Crystal	Space group	System	Method	Remark	Result
Ca2MnTaO6	P21/m	neutral Ta vacancy, 40-atom cell, from the pure elements	r2SCAN+rVV10	doubtful: it includes the strain energy of another functional's geometry	defect formation enthalpy ΔHf 11.17 eV
Zr₂V₃Ir	P6₃/mmc	-	PET-OMAD-S (machine-learned potential)	-	volume 15.9 Å³ per atom
(112̄0)-oriented Y₃PS₂ surface	P3̄m1	5.8 Å film	PBEsol	-	average DOS within approximately ±0.2 eV of the Fermi level 0.353 states/eV per atom
(112̄0)-oriented W₂RuNi₂Si₄ surface	P3m1	7.8 Å film	r2SCAN+rVV10	-	computed E_gap 0.00 eV
Pd2Au2Cu	C2/m	(110) surface, 7.1 Å film	HSE06	-	average DOS within approximately ±0.2 eV of the Fermi level 0.293 states/eV per atom
HfAuN	I4/mmm	-	mBEEF	-	average DOS within approximately ±0.2 eV of the Fermi level 0.199 states/eV per atom
NaGaAs	C2/m	(001) surface, 14.2 Å film	HISS	-	computed E_gap 1.11 eV
WMn2Si	P4/mmm	neutral Mn-on-Si antisite, 32-atom cell	PBEsol	doubtful: the moment doesn't fit the electron count, so bands are partly filled on this k-mesh	computed energy separation between the highest filled and lowest empty states 0.000 eV
BaCaZnNSb	P21/m	-	PBEsol	doubtful: the gap is so narrow that the bands may be inverted	effective mass of electrons 0.74 m₀
Mg4NbPd5	P4/mmm	-	rMS-RPBEl	-	average DOS within approximately ±0.4 eV of the Fermi level 0.396 states/eV per atom
Cr3C2	R-3c	W substituting for Cr, 1 in 24	LDA	-	average DOS within approximately ±0.4 eV of the Fermi level 1.030 states/eV per atom
Pt2NiAl3	P-4m2	-	HSE03	-	average DOS within approximately ±0.4 eV of the Fermi level 0.389 states/eV per atom
ordered HfVSi₀.₅Ge₀.₅	Cmcm	-	r2SCAN	-	enthalpy of formation -0.73 eV atom⁻¹
LaRuGe	P4/nmm	-	PBEsol	-	average DOS within approximately ±0.2 eV of the Fermi level 0.768 states/eV per atom
(101̄0)-oriented FeAl₆Si₂ surface	P6̄2m	17.3 Å film	PBEsol	-	average DOS within approximately ±0.2 eV of the Fermi level 0.307 states/eV per atom
Ba2CuNi3P8	P-4m2	-	r2SCAN	-	volume 17.8 Å³ per atom
(001)-oriented YAgS₂ surface	P4̄2₁m	16.3 Å film	HSE06	-	E_vac − E_CBM 3.20 eV
Nb₁₄WZn	P4/mmm	neutral tungsten-on-niobium antisite (WNb) (site 1 of 5), 32-atom cell, from the pure elements	PBEsol	-	defect formation enthalpy ΔHf -0.03 eV
HfVS2Se2	Pm	sheet, 1 layer	r2SCAN	-	average DOS within approximately ±0.2 eV of the Fermi level 0.265 states/eV per atom; degree of spin polarisation around EF 65.89 %; largest on-site spin moment 1.341 μ_B
Fe₂PdNi₆	-	(001)-oriented slab, about 7 Å thick (on the ordered crystal's own axes), with Co for the outermost Ni	PBEsol	-	workfunction 4.38 eV
(001)-oriented MgNb₂S₄ surface	Pnnm	5.0 Å film	LDA	-	computed E_gap 0.00 eV
dicalcium cuprate	Immm	cadmium at the calcium position (CdCa), 1 in 10	r2SCAN+SOC	doubtful: it includes the strain energy of another functional's geometry	substitutional energy 4.27 eV
Ba₂MnZn₂As₂O₂	I4/mmm	neutral barium-on-manganese antisite (BaMn), 36-atom cell	PBEsol	doubtful	largest on-site spin moment 3.549 μ_B
Al2SeSTe	Cc	-	r2SCAN	doubtful	effective mass of electrons 0.45 m₀
(110)-oriented Ti₅CN₄ surface	I4/mmm	6.3 Å film	PBEsol	-	workfunction 3.12 eV
ordered In₀.₅Ga₀.₅As₀.₅Sb₀.₅	P222₁	-	HSE12+SOC	-	computed lowest direct band-gap energy E_dir 0.218 eV
Co8Fe4Si3Ge	P4/mmm	-	PBEsol	doubtful: the cells may differ in a second way, such as a distortion that only some of them made, so their differences needn't come from the stated change	average DOS within approximately ±0.4 eV of the Fermi level 0.763 states/eV per atom; degree of spin polarisation around EF -45.66 %; E_mix (ref. Co₂FeSi and Co₂FeGe, both Pm3̄m) -7.211 meV/atom
(110)-oriented barium vanadium sulfide surface	C222₁	22.9 Å film	r2SCAN+D3(BJ)	-	largest on-site spin moment 1.040 μ_B
C14 Laves phase Na₂Ba	P6₃/mmc	tungsten at the sodium position (WNa) (site 1 of 2), 1 in 24	optB88-vdW	-	average DOS within approximately ±0.4 eV of the Fermi level 0.895 states/eV per atom
TiZr₈	P6/mmm	-	r2SCAN+rVV10	-	enthalpy of formation 0.01 eV atom⁻¹
(311)-oriented trinickel silicide surface	Pm3̄m	7.3 Å film	r2SCAN	-	workfunction 4.69 eV
(101)-oriented Mg₃PtAu₂ surface	P4/mmm	9.1 Å film	HSE06	-	workfunction 3.78 eV